Calculated properties

When an Al atom (in AlHO; bonded to O, and to 3 O of the surface) of the adsorbed product of the step (O)2AlMe* + H2O → (O)2Al(OH)* + CH4 (earlier: AlMe3 monomer binds at O-H and loses Me as CH4, then the grafted group loses Me as CH4 to another O-H) on surface-hydroxylated (0001) α-Al2O3 (areal density of bridging OH = 15.3 nm⁻²) (surface coverage 0.73 nm⁻²) is calculated with HSE06 ΔSCF on r²SCAN+rVV10 geometries (remark: its lab check passed, but had no case like this; the product may have lower forms), the Al 2p3/2 core-level shift with respect to the substrate line is 0.15 eV.

We ran PBEsol ΔSCF on r²SCAN+rVV10 geometries on a surface Al atom (bonded to 3 N and F; 1.8 Å below the adsorbate-free surface's top heavy atom) beside intact adsorbed InMe3 on AlN(0001) with 3/4 ML of F (1 ML = one per top-layer Al atom) (surface coverage 1.00 nm⁻²) (remark: its lab check passed, but had no case like this; the slab has an unscreened polarization field; partly dissociated, with a bond stretched by over 18%; the slab's own field lowers the top's lines by roughly 0.55 eV against the substrate's; at best metastable, as a reacted form is lower; a bond of the surface opens) and found that its Al 2p3/2 core-level shift with respect to the substrate line is 0.83 eV.